Calculated properties

PBEsol run on Cd2AsBr (P3m1, trigonal), Ga_Cd center (4-fold site), 1 out of 18 finished: mean distance between the dopant and the closest atom = 2.434 Å, per-atom volume change ΔV/V0 = 0.070 %